At the r2SCAN+rVV10 level, Y2SnTe (I41/amd) shows a Te 5s orbital occupancy per atom of 1.6, a centroid of the occupied Te 5s PDOS (EF = 0) of -12.09 eV, a Te 5p orbital occupancy per atom of 4.5 and a centroid of the occupied Te 5p PDOS (EF = 0) of -3.78 eV.
According to r2SCAN+rVV10, C17H17BrO3 (P-1) has a Br 4p orbital occupancy per atom of 5.0 and a DOS-weighted average of E − E_VBM over occupied Br 4p states of -2.37 eV.